According to HSE06 ΔSCF on r²SCAN geometries, Nb replacing Hf (Nb_Hf) in baddeleyite-type hafnia (charge +1, atom: Hf with 7 O at 2.04 to 2.22 Å, 3.9 Å from the defect) (remark: such values missed their lab check, which had only other elements; the frozen core may make Hf's shifts 10 to 20% too large) has a core-level Hf 4f binding-energy shift (relative to the perfect crystal) of 0.30 eV.
According to r²SCAN ΔSCF on HSE06 geometries, a Hf atom (bonded to 7 O at 2.04 to 2.43 Å; 2.5 Å from the defect's centre; 0.7 Å into the monoclinic HfO2 from the interface) at interstitial H (charge +1; 0.4 Å into the amorphous SiO2 from the interface) in a stack of HfO2 (monoclinic, (001) orientation) on SiO2 (amorphous) (remark: atoms' shifts narrowly missed their lab check; one small model of the interface; the frozen core made Hf's shifts 21% too large in test molecules) has a core-level Hf 4f binding-energy shift (relative to the same atom without the defect) of 0.73 eV.
According to PBEsol ΔSCF on r²SCAN geometries, a Hf atom (bonded to 5 O at 1.99 to 2.13 Å; 2.1 Å from the defect's centre; 3.1 Å into the monoclinic HfO2(010) from the electrode's outer plane) at an O vacancy (1.6 Å into the monoclinic HfO2(010) from the electrode's outer plane) in a stack of monoclinic HfO2(010) between TiN(001) electrodes with 7.5 more O per nm² (remark: atoms' shifts narrowly missed their lab check; one small model of the interface; a lower structure may be missing; a final state screened by an electron from the metal, up to 1 eV under the poorly screened one; the frozen core made Hf's shifts 21% too large in test molecules) has a core-level Hf 4f binding-energy shift (relative to the same atom without the defect) of 0.30 eV, an initial-state part of the Hf 4f shift (relative to the same atom without the defect) of 0.48 eV and a final-state (screening) part of the Hf 4f shift (relative to the same atom without the defect) of -0.18 eV.